At the level of a mean-field microkinetic model on optB88-vdW//rev-vdW-DF2 (worse than guessing on published processes), the Mo((CH3)3CN)2(N(CH3)2)2/O3 thermal ALD process for Mo on Mo(111) (doses: 10 Pa for 2 s then 100 Pa for 10 s, with 5 s purges) (remark: this model missed its lab check; the growth of metal is probably false, as such processes give oxides; the model has no sink for the precursor's carbon, so any that stays limits growth; saturation is unsure, as dense layers rebuild the surface; no growth of Mo, with solid MoO2 favoured; that may be false, as this functional puts deposition too far uphill) shows a net Mo growth per cycle (400 °C) of 0.00 atoms/nm². At the HSE06 on r2SCAN geometries level, an O atom (bonded to 2 Ga and 1 Zn; 3.26 Å from the defect) at an O vacancy (charge +2; the missing O was bonded to 1 In and 2 Ga; nearest metals Ga at 2.0 Å, In at 2.4 Å, Ga at 3.0 Å, Ga at 3.1 Å and Ga at 3.2 Å) in amorphous phase of In-Ga-Zn-O with 1:2:1 cation stoichiometry (remark: such values missed their lab check; a learned potential made the glass) shows a quadrupole coupling C_Q of ¹⁷O of -4.89 MHz. According to transition-state theory on HSE06-D3(BJ)//r2SCAN+rVV10, the reaction SiCl3* + H* → SiCl2* + HCl(g) (elimination from an adsorbed fragment; the group's Cl leaves with the other site's H) at two neighbouring atoms of a step's edge (Si-SiCl3 and Si-H) on otherwise H-covered Si(001)-2×1 with unrebonded SB steps (4.73 nm² cell) (remark: not checked against measurements; a lower path may exist) has a log10 of the rate constant of crossing the barrier in s⁻¹ (400 °C) of -9.3, a log10 of the rate constant of crossing the barrier in s⁻¹ (600 °C) of -3.9, a log10 of the rate constant of crossing the barrier in s⁻¹ (800 °C) of -0.5 and a log10 of the rate constant of crossing the barrier in s⁻¹ (1000 °C) of 1.8. According to PBEsol, Ga-P co-doped m-Hf0.5Zr0.5O2 (P21/c), 9.38 cat% Ga and 9.38 cat% P (stress-free, one quasi-random Hf13Zr13Ga3P3O64 cell) (remark: not checked against measurements) has a mean optical permittivity of 4.82. At the binary-encounter-Bethe (BEB) theory on G0W0 levels//ωB97X-D3(BJ) level, gaseous GeF2 (name: difluorogermylene) (remark: not checked against measurements) shows an electron energy at the peak of the ionization cross section of 96 eV. According to one-shot HSE06 on r2SCAN+rVV10 orbitals and geometries, a freestanding rutile-type GeO2 (P42/mnm) nanosheet with (100) faces and a thickness of 6 cation layers (2×2 cell, with 5 H2O taken up on each face per 51 Å² cell) (remark: not checked against measurements) has an energy relative to the bulk rutile (P42/mnm) phase and free H2O at 0 K of -60.4 meV per cation. At the PBEsol on HSE06 geometries level, a nearest-neighbor S_N–Zr_Al pair in wurtzite AlN (charge 0, spin 1, about C3v symmetry, nucleus: Al with 4 N at 1.83 to 1.91 Å, 3.2 Å from the atom with the most spin, mean of 6 alike) (remark: the isotropic part lacks core polarization) shows an isotropic ²⁷Al hyperfine coupling a of 4.39 MHz and an axial ²⁷Al hyperfine coupling b (A∥ = a + 2b) of -0.57 MHz. According to rev-vdW-DF2, Cl-precovered Rh(111) (6.0 Cl per nm²) with adsorbed CH3CH(CH3)OH (1.01 nm² cell) has a shortest bond from adsorbate O to surface Rh of 2.19 Å, a C-C bond length within the adsorbate of 1.52 Å and a C-O bond length within the adsorbate of 1.47 Å. At the harmonic transition-state theory on r2SCAN+rVV10//rev-vdW-DF2 level, the reaction Ru(CH2CHCH2)2(cod)* → Ru(cyclo[CCH2CH2CHCHCH2CH2CH])(CH2CHCH2)2* + H* on Ru(0001) precovered with 10.1 H per nm² (1.59 nm² cell, cod: 1,5-cyclooctadiene) (remark: the same calculation in rev-vdW-DF2 missed its lab check on clean surfaces' barriers; the search may have missed a lower arrangement of the layer; any barrier to entering the layer is left out; may be too fast, as any rise to the separated fragments isn't counted) shows a log10 of the reaction probability per collision from the gas (300 °C, if the layer doesn't block it) of 0.0. At the r2SCAN on HSE06 geometries level, Os_Hf in monoclinic HfO2 [P2_1/c] (charge -1, spin 1/2, about C1 symmetry, nucleus: O with 3 Hf at 2.12 to 2.26 Å and 1 Os at 2.18 Å, 2.18 Å from the atom with the most spin) (remark: in a test radical the isotropic part was over 25% off the all-electron value) shows an isotropic ¹⁷O hyperfine coupling a of -12.1 MHz and an axial ¹⁷O hyperfine coupling b (A∥ = a + 2b) of -3.97 MHz. According to binary-encounter-Bethe (BEB) theory on G0W0 levels//ωB97X-D3(BJ), gaseous MoOCl (name: chlorooxomolybdenum) (remark: not checked against measurements) has an electron-impact ionization rate coefficient (Maxwellian electrons, kT = 2 eV) of 3.3e-16 m³/s, an electron-impact ionization rate coefficient (Maxwellian electrons, kT = 3 eV) of 2.5e-15 m³/s, an electron-impact ionization rate coefficient (Maxwellian electrons, kT = 5 eV) of 1.5e-14 m³/s and an electron-impact ionization rate coefficient (Maxwellian electrons, kT = 10 eV) of 7.4e-14 m³/s. At the harmonic transition-state theory on RPBE//rev-vdW-DF2 level, the transfer of one iodine atom from AlI3* to the surface, leaving AlI2*, on F-modified RhAl(110) (Al/Rh-terminated, 11.9 preadsorbed F/nm²) (1.01 nm² cell) (remark: the layer has a lower arrangement that the search missed; the saddle has no imaginary mode on a rigid slab; the surface itself rearranges; counts from the reactant's rearranged layer; may include a further rebuilding of the surface; any barrier to entering the layer is left out; may be too fast, as any rise to the separated fragments isn't counted) shows a log10 of the reaction probability per collision from the gas (300 °C, if the layer doesn't block it) of -0.6. At the HSE06 on r2SCAN geometries level, an O atom (bonded to 1 Ga and 2 Zn; 3.41 Å from the defect) at an O vacancy (charge 0; the missing O was bonded to 3 Ga; nearest metals Ga at 1.2 Å, Ga at 1.7 Å, Ga at 3.0 Å, Zn at 3.1 Å and Ga at 3.5 Å) in amorphous phase of In-Ga-Zn-O with 1:4:1 cation stoichiometry (remark: such values missed their lab check; a learned potential made the glass) shows a quadrupole coupling C_Q of ¹⁷O of -3.42 MHz. At the r2SCAN level, an O atom (bonded to 3 In and 1 Ga; 2.96 Å from the defect) at an O vacancy (charge 0; the missing O was bonded to 2 In and 1 Ga; nearest metals In at 1.3 Å, In at 1.9 Å, Ga at 2.6 Å, Zn at 3.1 Å and In at 3.9 Å) in amorphous In-Ga-Zn oxide (In:Ga:Zn = 4:1:1) (remark: such values missed their lab check; a learned potential made the glass) shows a quadrupole coupling C_Q of ¹⁷O of 3.84 MHz and a field-gradient asymmetry η of 0.81. At the HISS level, substitutional C on an O site near the amorphous HfO2/amorphous In3GaZn2O8 interface (2.5 Å into the amorphous In3GaZn2O8 from interface 1) (remark: one site in one model; one charge is only metastable; includes a wider rearrangement of the stack; its depth differs with its charge; the same calculation in HSE06 missed its lab check) shows a transition level above valence band of amorphous In3GaZn2O8 (+2/+1) of 4.21 eV. According to rev-vdW-DF2//r2SCAN+rVV10, the etch step (*Ge)(*Si)GeF2 + H(g) → (*Si)GeHF2 + *Ge• (H• breaking the Ge-Ge back bond; once the site has reacted with 1 F2) on Si0.5Ge0.5(100)-(2×1), with one F on each dimer atom (at a site with one Ge that starts bonded to F at 1.72, F at 1.78, Si at 2.40 and Ge at 2.43 Å, whose 2.43 Å bond breaks, 1.22 nm² cell) (remark: not checked against measurements; one random arrangement of the alloy) has a reaction energy (from the separated reactants to the product) of -1.17 eV and a reaction energy (from the separated reactants to the product, at the best site found) of -1.44 eV.